Simulation summary

Q: What does r²SCAN give for FeAsSe (P21/c) (remark: without LO-TO splitting)?
A: The highest optical phonon frequency at Γ is 347 cm-1.

Task: estimate the GGA-PBEsol result for MgLaZn2Ga (I-4m2) (remark: without LO-TO splitting).
Answer: highest optical phonon frequency at Γ 256 cm-1

Q: What does GGA-PBEsol give for AuRhCu2 (P4/mmm) (remark: without LO-TO splitting)?
A: The highest optical phonon frequency at Γ is 236 cm-1.

Task: estimate the PET-OMat-S (machine-learned potential) result for Rh3PtAl4 (Pmmm) (remark: without LO-TO splitting).
Answer: highest optical phonon frequency at Γ 319 cm-1

Task: estimate the r²SCAN result for Rb2NaP (P63/mmc) (+1.5% equibiaxial strain in (0001)) (remark: without LO-TO splitting).
Answer: highest optical phonon frequency at Γ 178 cm-1

Task: estimate the PET-OMat-S (machine-learned potential) result for tetragonal calcium tungstate (at 12 GPa) (remark: without LO-TO splitting).
Answer: highest optical phonon frequency at Γ 880 cm-1
In the lab, CaWO4 (scheelite, I41/a) at ambient pressure shows a highest zone-centre phonon of 912 cm⁻¹ (single crystal, Raman, Ag mode).

Q: What does GGA-PBEsol give for Y6AlGaSe4 (C2/m) (+0.5% biaxial strain in the (001) plane) (remark: without LO-TO splitting)?
A: The highest optical phonon frequency at Γ is 296 cm-1.

Task: estimate the GGA-PBEsol result for CaMgPd2Zn (I-4m2) (remark: without LO-TO splitting).
Answer: highest optical phonon frequency at Γ 272 cm-1

Task: estimate the r²SCAN result for MgHg4STe4 (I-4m2) ((001) plane strained biaxially by +1.5%, remaining dimensions unchanged) (remark: without LO-TO splitting).
Answer: highest optical phonon frequency at Γ 257 cm-1

Q: What does SevenNet-l3i5 (machine-learned potential) give for SiGe4C (I-4m2) (at 3 GPa) (remark: without LO-TO splitting)?
A: The highest optical phonon frequency at Γ is 517 cm-1.

Q: What does r²SCAN give for Heusler MnFe2Si ((110) plane strained biaxially by +1.6%, remaining dimensions unchanged) (remark: doubtful; without LO-TO splitting)?
A: The highest optical phonon frequency at Γ is 353 cm-1.

Q: What does GGA-PBEsol give for TiNb2Al9 (Fmmm) (remark: without LO-TO splitting)?
A: The highest optical phonon frequency at Γ is 381 cm-1.

Task: estimate the GGA-PBEsol result for CsBiS2 (R-3m) (remark: without LO-TO splitting).
Answer: highest optical phonon frequency at Γ 248 cm-1

Task: estimate the r2SCAN+D3(BJ) result for AlSBr (C2/m) (remark: without LO-TO splitting).
Answer: highest optical phonon frequency at Γ 509 cm-1

Q: What does GGA-PBEsol give for YCu2Sn (Fm-3m) (remark: without LO-TO splitting)?
A: The highest optical phonon frequency at Γ is 188 cm-1.

Q: What does MACE-MPA-0 (machine-learned potential) give for Lu2CuO4 (Cmce) (lattice fixed to that of La2CuO4) (remark: without LO-TO splitting)?
A: The highest optical phonon frequency at Γ is 555 cm-1.